r2SCAN+rVV10 gives Mn5Fe2S8 (C2) a splitting of the conduction edge between the spins of 0.71 eV.

DFT-PBE gives MnBe (Pm-3m) a net magnetic moment of 1.23 μB per atom.

DFT-PBE gives Li6OS2 (P-3m1) a net magnetic moment of 0.00 μB per atom.

DFT-r2SCAN predicts that AgMn2FeSe4 (I-42m) has a net magnetic moment of 0.62 μB per atom.

DFT-r2SCAN predicts that Ti2FeCu2 (I4/mmm) has a volume of 13.2 Å³ per atom.

r2SCAN+rVV10 predicts that Ta2ICl (P-6) has a volume of 28.2 Å³ per atom.

DFT-PBE predicts that Ca2Au2O5 (P42/m) has a volume of 14.4 Å³ per atom.

HSE06+D3 gives CNCl (Pmmn) a net magnetic moment of 0.00 μB per atom.

DFT-PBE gives Ti4SnB4S (P-6m2) a density of 5.37 g/cm³, an energy above competing phases of 13 meV/atom, a cohesive energy of 6.23 eV/atom and a states at Fermi level of 0.29 per eV per atom.

DFT-r2SCAN gives NaPbIrF6 (P312) a net magnetic moment of 0.00 μB per atom.

DFT-HSE06 predicts that Li4AgSbS4 (P21/m) has a computed least direct gap of 0.70 eV.

DFT-r2SCAN gives NiOsSe4 (P21/c) a formation energy of -0.29 eV per atom.